Cd3Ir2Ag (P4/mmm) was studied in HSE06, where its bulk modulus B_0 equals 129 GPa.

YNbN₂ (P6₃/mmc) was studied in PBEsol, where its bulk modulus B_0 equals 253 GPa.

MnAu₅ (P-62m) was studied in PET-OMat-S (machine-learned potential), where its bulk modulus B_0 equals 126 GPa.

Within PET-MAD-S 1.6 (machine-learned potential), ordered Hg₀.₇₅Zn₀.₂₅S₀.₇₅Te₀.₂₅ (R3m) is found to have a bulk modulus B_0 of 51 GPa.